Simulation summary

* Sn4Cu2Ni in R-3m, (10-11) facet, 10.8 Å film: HSE12s DOS near EF (about ±0.2 eV) 0.309 states/eV per atom
* Sc4CSn2 in I4/mmm, C-site Si, 1 in 5: hybrid DFT (HSE06) (remark: doubtful: it includes the strain energy of another functional's geometry) ΔE_sub 2.48 eV
* KCNSe in P2_1/c, K-site Na, 1 in 8: hybrid DFT (HSE06) lattice parameter a 4.548 angstrom, length of lattice vector b 7.731 angstrom, c 12.04 angstrom, avg. dopant–NN distance (3 neighbors) 2.524 angstrom, per-atom volume change ΔV/V0 -3.340 %
* Ga2Sc4O in I4/mmm: DFT (r2SCAN) V/N 18.5 A^3/atom
* BaCoF6 in R-3m, neutral F vacancy, 32-atom cell: DFT (r2SCAN) avg. 1NN radial relaxation around the defect (+ outward, − inward) 0.236 angstrom, maximum host-atom displacement 0.340 angstrom
* SrIr2In2 in I4/mmm, Ge substituting for In, 1 in 10: PET-OMat-S (machine-learned potential) ΔE_sub -0.33 eV
* VZr2C in P6_3/mmc, (10-10) facet, 11.1 Å film: MACE-MPA-0 (machine-learned potential) (remark: doubtful: the cell, or its vacuum, may be too small for this result) γ_surf 1.35 J m-2
* FeIr2Rh in I4/mmm: TM magnetic moment 0.79 μB per atom
* WNb6 in C2/m: DFT (PBEsol) V/N 17.1 A^3/atom
* ZrHfN in P3m1, (11-20) facet, 4.8 Å film: hybrid DFT (HSE06) theoretical E_gap 0.00 eV
* Sr2TaNO3 in Cmcm: DFT-LDA (remark: doubtful: it includes the strain energy of another functional's geometry) formation energy per atom -3.07 eV/atom
* CuHf2Ge2 in C2/m: DFT-LDA theoretical E_gap 0.00 eV
* Au2Ag7Ga2 in C2/m: PET-MAD-S 1.6 (machine-learned potential) bulk modulus B0 84 GPa
* Ga3PdRh2Sc3 in P-62m, (10-10) facet, 6.2 Å film: DFT (r2SCAN) vacuum work function 3.57 eV
* PtRuBaO6 in P312: optB88-vdW (remark: doubtful: it includes the strain energy of another functional's geometry) formation energy per atom -1.55 eV/atom
* ZrBaO3 in I4/mcm: hybrid DFT (HSE06) formation energy per atom -3.48 eV/atom [observed: ZrBaO3 (Pm-3m): formation enthalpy = -423.2 kcal/mol (298 K)]
* ordered ZnIn1.5Al0.5O4 in R-3m, neutral O interstitial, 28-atom cell: hybrid DFT (HSE06) maximum host-atom displacement 0.631 angstrom
* Pd6AgSb in P4/mmm, Li substituting for Ag, 1 in 4: DFT (r2SCAN) DOS near EF (about ±0.4 eV) 0.724 states/eV per atom
* CdGeTeO6 in P312, O-site F, 1 in 18: SevenNet-0 (machine-learned potential) ΔE_sub -0.65 eV
* Co5CrAs in P4/mmm, neutral Co on the Cr site, 28-atom cell: DFT (PBEsol) (remark: doubtful) DOS near EF (about ±0.4 eV) 1.120 states/eV per atom, spin polarization near the Fermi level -29.64 %, total magnetic moment per cell 11.54 Bohr magnetons, largest atomic spin magnetic moment 1.844 Bohr magnetons
* ordered AlGaSe0.25S0.25Te2.5 in P1: r2SCAN0 (remark: doubtful: it includes the strain energy of another functional's geometry) ΔE_mix vs. Cm Al2Ga2STe5 and Cm Al2Ga2SeTe5 -0.386 meV per atom
* Y4P3Se in I4/mmm, neutral P vacancy (site 1 of 2), 32-atom cell: r2SCAN+SOC DOS near EF (about ±0.4 eV) 0.250 states/eV per atom
* Bi4PtNiRu2Ti4 in I-4: DFT (PBEsol) formation energy per atom -0.36 eV/atom
* MoCs3O3F3 in R3, O-site Cl, 1 in 9: DFT (r2SCAN) total magnetic moment per cell 1 Bohr magnetons